Calculated properties

At the r2SCAN on HSE06 geometries level, B incorporated on the Al sublattice paired with B incorporated on the Al sublattice in wurtzite aluminum nitride (charge +1, spin 1/2, about C1 symmetry, nucleus: N with 4 Al at 1.87 to 1.90 Å, 2.92 Å from the atom with the most spin) shows a C_Q(¹⁴N) of 0.10 MHz and a Voronoi atomic spin population ρ of 0.028 electrons.
According to DD-PBE0 on HSE06 geometries, Mg on Ga's site next to Zn on Ga's site in wurtzite GaN (space group P63mc) (charge 0, spin 1, about Cs symmetry, nucleus: N with 3 Ga at 1.92 to 1.94 Å and 1 Zn at 2.01 Å, 3.22 Å from the atom with the most spin, mean of 2 alike) (remark: probably depends on the cell's size; the sign means little, as η is near 1) has a C_Q(¹⁴N) of 0.34 MHz.